When the reaction O-H* + HfCl4 → O-HfCl3* + HCl at a full inhibitor layer of bis(dimethylamino)dimethylsilane (bound by SiMe2(NMe2)2 + H* → SiC4H12N* + C2H7N; 2.0 per nm²) on β-Si3N4(0001) surface with OH and NH densities of 6.0 and 6.0 nm⁻², respectively (supercell area of 1.50 nm²) is calculated with r2SCAN+rVV10 (remark: the slab has a lower form), the interatomic distance between the reacting hydrogen and chlorine atoms at the transition state is 1.34 Å, the interatomic distance between the reacting hafnium and oxygen atoms at the transition state is 2.07 Å, the interatomic distance between the reacting oxygen and hydrogen atoms at the transition state is 1.65 Å and the interatomic distance between the reacting hafnium and chlorine atoms at the transition state is 2.63 Å. We ran r2SCAN+rVV10 on the band of the bend of CH bonded to two C (the 3rd highest in wavenumber of 6 such; 2 modes per cell) at the reacting site after the step O-H* + SiPh(OMe)3 → O-SiPh(OMe)2* + MeOH on a-SiO2 terminated by OH at an areal density of 4.1 nm⁻² (simulation cell of 1.5 nm²) (remark: not checked against measurements; one small patch, and a learned potential made the glass; the product may have lower forms) and found that its integrated IR absorption intensity per cell, polarised along the surface normal is 0.9 km/mol.